DFT results

With HISS, we obtain for a V_N–Cl complex near the Al2SiO5/GaN(0001) interface (1.5 Å into the GaN from interface 1, the Ga face, (0001), of GaN against Al2SiO5) (remark: one site in one model; the defect moves or rebonds away from this site; includes a wider rearrangement of the stack; not checked against measurements) a ΔE_rxn for passivation at EF = (EC + EV)/2 of GaN (molecular Cl2 reservoir, negative = exothermic) of 0.10 eV and a passivation energy using HCl, liberating 1/2 H2, negative when exothermic, with EF at gap centre of GaN of 1.12 eV.
Calculations on an N vacancy plus Cl close to the interface between Si3N4 and a polar face of Al0.25Ga0.75N (1.4 Å into the Al0.25Ga0.75N from interface 1, the metal face, (0001), of Al0.25Ga0.75N against Si3N4) with DFT-r2SCAN (remark: one site in one model; not checked against measurements) yield a ΔE_rxn for passivation at EF = (EC + EV)/2 of Al0.25Ga0.75N (molecular Cl2 reservoir, negative = exothermic) of -0.96 eV and a passivation energy using HCl, liberating 1/2 H2, negative when exothermic, with EF at gap centre of Al0.25Ga0.75N of 0.01 eV.